Simulation summary

[DFT (r2SCAN)] Rb2Cr3As3 [No. 38]: states at the Fermi level per eV per atom of its element (Cr 3d) = 0.33, states at the Fermi level per eV per atom of its element (As 4s) = 0.007, states at the Fermi level per eV per atom of its element (As 4p) = 0.19
[DFT (r2SCAN)] TiPd3Al2 [No. 123]: field gradient Vzz (Ti) = 0.96 ×10²¹ V/m², field gradient's asymmetry (Ti) = 0.00, quadrupole coupling size (Ti) = 5.74 MHz, highest NQR line (Ti) = 1.23 MHz, field gradient Vzz (Al) = 0.13 ×10²¹ V/m², field gradient's asymmetry (Al) = 0.00
[DFT (r2SCAN)] Ti2Fe2RuIrAl2 [No. 115], 99Ru Mössbauer effect: isomer shift against Ru metal (Ru) = -0.09 mm/s
[DFT (r2SCAN)] La2Rh3As [No. 166] (remark: metallic, and in good metals electrons carry most of the heat): bulk over shear modulus = 6.38, longitudinal sound speed = 4.06 km/s, transverse sound speed = 1.46 km/s, mean sound speed = 1.66 km/s, Debye temperature = 186 K, minimum lattice thermal conductivity = 0.55 W/(m K)
[DFT (r2SCAN)] Ba5LaPt4 [No. 12]: mean Bader basin volume (Ba) = 39.8 Å³, mean Bader basin volume (La) = 22.9 Å³, mean Bader basin volume (Pt) = 39.4 Å³
[DFT (r2SCAN)] RbBa2OsO6 [No. 14]: calculated whole band gap of the insulating spin = 1.48 eV
[hybrid DFT (HSE06)] BiFeF6 [No. 148]: calculated least direct gap = 4.24 eV, calculated band gap with spin-orbit coupling = 4.11 eV
[DFT (r2SCAN)] La2IrGa10 [No. 139]: density = 7.65 g/cm³